First-principles data

Formula	Symmetry	Case	Theory	Remark	Result
In5 N2 P3	#8	neutral indium monovacancy (V(In)) (site 2 of 5), 30-atom cell, from the pure elements	DFT (r2SCAN)	-	energy of formation 2.9 eV
PtCuAl intermetallic	#164	-	DFT-PBEsol	-	DOS near EF (about ±0.2 eV) 0.309 states/eV per atom; c11 272.8 GPa; c12 159.0 GPa; c13 103.4 GPa; c33 297.2 GPa; c44 29.85 GPa
L12 TiAl3	#221	indium substituting for aluminum (In(Al)), 1 in 24	DFT-PBEsol	-	substitution energy E_sub 0.7 eV
Fe2Co3Pd3 intermetallic	#156	(11-20) surface, 5.3 Å film	hybrid DFT (HSE06)	-	magnetic moment per atom 1.7 Bohr magnetons per atom
BaTi2AlO6	Cm	-	TASK	-	maximum local spin moment 0.838 μ_B
cesium platinum fluoride Cs2PtF6	#164	(11-20) surface, 6.2 Å film	DFT (r2SCAN)	-	calculated min. direct gap 3.048 eV
Y3Au2Ag3 intermetallic	#189	(10-10) surface, 12.8 Å film	PET-OMat-S (machine-learned potential)	-	surface energy γ 1.2 J/m^2
ScRuGa3	Pm-3m	Cd substituting for Ga (14-fold site), 1 in 18	r²SCAN+D3(BJ)-ATM	-	DOS near EF (about ±0.4 eV) 0.350 states/eV per atom
CrRu5Al4 intermetallic	#123	(110) surface, 8.4 Å film	SevenNet-l3i5 (machine-learned potential)	-	surface energy γ 2.3 J/m^2
As4 Hg1 Mg1 Si2	#82	antimony substituting for silicon (Sb(Si)) (site 2 of 2), 1 in 16	r²SCAN+D3(BJ)	doubtful: the k-mesh, or the interpolation on it, may be too coarse	substitution energy E_sub 1.6 eV
HfZr3Bi4 intermetallic	#59	tin substituting for bismuth (Sn(Bi)) (site 1 of 3), 1 in 16	DFT (r2SCAN)	-	substitution energy E_sub 0.2 eV
Cd4 Hg1 S2 Se3	#8	-	hybrid DFT (HSE06)	-	calculated largest eigenvalue gap in the neighborhood of the Fermi level 0.988 eV; calculated electronic gap between occupied and empty levels 0.988 eV
(100) orthorhombic LiInS2 surface	-	13.8 Å film	optB88-vdW	-	E_vac − E_CBM 4.4 eV
Ba2Sr8Mg intermetallic	#123	neutral strontium monovacancy (V(Sr)) (site 2 of 3), 33-atom cell, from the pure elements	DFT (r2SCAN)	-	energy of formation 1.0 eV
yttrium silver silicide YAg2Si2	#139	titanium substituting for yttrium (Ti(Y)), 1 in 5	MS1	-	DOS near EF (about ±0.4 eV) 0.248 states/eV per atom; spin polarization near the Fermi level 10.36 %; maximum local spin moment 1.063 μ_B
kagome-staircase Ni3V2O8	-	indium substituting for nickel (In(Ni)) (site 2 of 2), 1 in 6	DFT-PBEsol	-	net magnetic moment of the simulation cell (spin only) 9 μ_B; maximum local spin moment 1.429 μ_B